DFT results

According to HISS, Sr2NbO4 in I4/mmm (at 5 GPa) has a wavenumber of the lowest-lying optical phonon at the Brillouin zone centre (negative if imaginary) of 104.8 cm-1.
When unstrained RbBe2F5 (phase not stated) is measured, the refractive index is 1.332 (mean index). According to r2SCAN, monoclinic RbBe2F5 in C2 ([010]–[100] shear strain: +1.5%) has a wavenumber of the lowest-lying optical phonon at the Brillouin zone centre (negative if imaginary) of 57.24 cm-1, an orientationally averaged electronic relative permittivity εr,∞ of 1.841 and a long-wavelength index of refraction (isotropic average) of 1.357.
At the vdW-DF-C09 level, trigonal PtAu2 in P-3m1 shows a wavenumber of the lowest-lying optical phonon at the Brillouin zone centre (negative if imaginary) of 51.96 cm-1.
At the PBEsol level, rhombohedral Mg2Cd5STe6 in R3m (+1.2% isotropic strain within the (0001) plane) shows a wavenumber of the lowest-lying optical phonon at the Brillouin zone centre (negative if imaginary) of 16.78 cm-1.
According to PBEsol, trigonal K3ClBr2 in P-3m1 (at 1 GPa) has a wavenumber of the lowest-lying optical phonon at the Brillouin zone centre (negative if imaginary) of 63.45 cm-1, an orientationally averaged electronic relative permittivity εr,∞ of 2.612, a long-wavelength index of refraction (isotropic average) of 1.616 and a ne − no of -0.003.
At the SevenNet-0+D3(BJ) (machine-learned potential) level, hexagonal Ga4Se3S in P6_3mc (+2.4% isotropic strain within the (0001) plane) shows a wavenumber of the lowest-lying optical phonon at the Brillouin zone centre (negative if imaginary) of 11.70 cm-1.
According to SG4, trigonal MgHg5Se4Te2 in P3m1 has a wavenumber of the lowest-lying optical phonon at the Brillouin zone centre (negative if imaginary) of 15.50 cm-1.
According to PET-MAD-S 1.6 (machine-learned potential), orthorhombic Ca2AsF in Pmmn has a wavenumber of the lowest-lying optical phonon at the Brillouin zone centre (negative if imaginary) of 80.28 cm-1, an isotropic average of the lattice thermal conductivity tensor at room temperature of 4.215 W/m·K and a direction-averaged lattice contribution to the thermal conductivity at room temperature with every element isotopically pure of 4.241 W/m·K.
At the HSE06 level, tetragonal BaMgAg in P4/nmm shows a wavenumber of the lowest-lying optical phonon at the Brillouin zone centre (negative if imaginary) of 52.01 cm-1.
At the rev-vdW-DF2 level, cubic Sr3BaS4 in Pm-3m shows a wavenumber of the lowest-lying optical phonon at the Brillouin zone centre (negative if imaginary) of 71.63 cm-1.
At the PBEsol level, Ga2InAsSb2 in Imm2 (+3% uniaxial strain along [001]) shows a wavenumber of the lowest-lying optical phonon at the Brillouin zone centre (negative if imaginary) of 42.75 cm-1.
At the PBEsol level, TaNbVN3 in P-6 shows a wavenumber of the lowest-lying optical phonon at the Brillouin zone centre (negative if imaginary) of 189.9 cm-1, an e-ph resistivity at room temperature (I ∥ ab) of 20.53 μΩ·cm, a phonon resistivity ρph parallel to c at room temperature of 27.13 μΩ·cm, an e-ph coupling constant of 0.187 and a mean free path of electrons at room temperature of 14.01 nm.